First-principles data

formula & symmetry & system & method & remark & electron affinity (EA) [eV] \\
\hline
Y4Zr3O12(031) surface & P-1, no. 2 & outermost layer ZrO2, subsurface Y4ZrO8, from the bulk band edges & DFT (r2SCAN) & - & 1.04 \\
AgMg2AlS4(101) surface & I-42m, no. 121 & outermost layer a half-occupied layer of Ag, subsurface S, from the bulk band edges & hybrid DFT (HSE06) & - & 3.13 \\
Ca2V2O7(O2) & C2/c, no. 15 & (001) face, outermost layer O, subsurface O, from the bulk band edges & hybrid DFT (HSE06) & - & 4.32 \\
K4GeO4(101) surface & P-1, no. 2 & outermost layer K, subsurface K and 2 O, from the bulk band edges & hybrid DFT (HSE06) & - & -1.00 \\
SrSiS3 & C2/m & (001) surface, ending in SrS3 over 2 Si, from the bulk band edges & DFT (r2SCAN) & - & 2.28 \\
La3MoO7(110) surface & Cmcm, no. 63 & outermost layer a half-occupied layer of O, subsurface 2 O and La, from the bulk band edges & r²SCAN+U & - & 3.31 \\
fergusonite YTaO4(110) surface & C2/c, no. 15 & outermost layer YO, subsurface O, from the bulk band edges & hybrid DFT (HSE06) & - & 0.56 \\
Cu2Mg(PO4)2(100) surface & P1, no. 1 & outermost layer a half-occupied layer of Cu, subsurface O, O and Mg, from the bulk band edges & DFT (r2SCAN) & - & 5.43 \\
Ca3V2O8(201) surface & C2/m, no. 12 & outermost layer O, subsurface 2 O, from the bulk band edges & DFT (r2SCAN) & - & 3.36 \\
NiC2O4(001) surface & P21/c, no. 14 & outermost layer O, subsurface O and C, from the bulk band edges & hybrid DFT (HSE06) & - & 3.80 \\
SrAg2SiSe4(010) surface & I222, no. 23 & outermost layer 2 Se, subsurface SrAg2Si, from the bulk band edges & r²SCAN+rVV10 & - & 4.13 \\
Na3HoCl6(001) surface & P21/c, no. 14 & outermost layer NaCl, subsurface Cl, from the bulk band edges & r²SCAN+rVV10 & 4f levels left out & 1.60 \\